Simulation summary

DFT-HSE06 gives ScBeCF (space group P-3m1) a calculated band gap of 2.27 eV.

DFT-PBEsol gives Rh2Pt (space group C2/m) a magnetic moment per atom of 0.00 μB/atom.

r2SCAN+U gives monoclinic V₄O₄(OH) (space group Cm, #8) an enthalpy of formation of -2.05 eV atom⁻¹.

HSEsol predicts that MgPo (space group Fm-3m) has a V/N of 28.1 Å^3/atom.

DFT-r2SCAN predicts that trigonal Cu₂MgS₂ (space group P3̄m1, #164) has a magnetic moment per atom of 0.00 μB/atom.

rev-vdW-DF2 gives AgAuF4 (space group I4/mcm) a magnetic moment per atom of 0.00 μB/atom.

DFT-r2SCAN predicts that SrLaMnO4 (space group I4mm) has a calculated density of 6.10 g/cm³, a formation energy ΔEcp relative to the most competing phases of 3 meV atom⁻¹, an E_coh of 5.92 eV atom⁻¹ and a density of states at the Fermi level of 0.14 per eV per atom.

DFT-r2SCAN predicts that trigonal KLu₂SbTe₂ (space group P3̄m1, #164) has a magnetic moment per atom of 0.00 μB/atom.

DFT-PBE predicts that Ce2Ti7N11 (space group C2/m) has a V/N of 10.8 Å^3/atom.

DFT-r2SCAN predicts that rhombohedral BaSr₂WO₆ (space group R3, #146) has a calculated density of 6.38 g/cm³, a formation energy ΔEcp relative to the most competing phases of 19 meV atom⁻¹ and an E_coh of 6.04 eV atom⁻¹.

DFT-r2SCAN predicts that tetragonal BaMnGa (space group P4/nmm, #129) has a V/N of 28.4 Å^3/atom.

DFT-r2SCAN predicts that Ag2Bi2SeS3 (space group R-3m) has a magnetic moment per atom of 0.00 μB/atom.

DFT-r2SCAN predicts that rhombohedral PdInSn (space group R3̄m, #166) (spin-unpolarized) has an enthalpy of formation of -0.43 eV atom⁻¹.

r2SCAN+rVV10 predicts that trigonal CsAgRu₂O₆ (space group P3̄1m, #162) has a maximum local moment m_max of 1.39 μB, a saturation magnetisation μ_0M_s of 0.00 T and a ferromagnetic stabilization energy relative to the lowest competing magnetic order of -126.2 meV per magnetic atom.

PBEsol+DMFT at 300 K with a fixed double counting, paramagnetic gives orthorhombic Zr₃Fe₄Ge₄ (space group Immm, #71) (double counting: fixed, kelvin: 300) an energy gap from paramagnetic DMFT of 0.0 eV, a correlation-induced mass enhancement calculated with DMFT of 2.4, a Sommerfeld constant per formula unit calculated within DMFT of 91.9 mJ/(mol K²), a largest dynamically screened local magnetic moment along a single axis in the paramagnetic phase (DMFT) of 0.7 μB and a largest DMFT instantaneous local moment m_inst along the spin quantisation axis of 1.99 μB.

DFT-r2SCAN predicts that tetragonal ZrMnAs₂ (space group I4̄2d, #122) has a V/N of 26.3 Å^3/atom.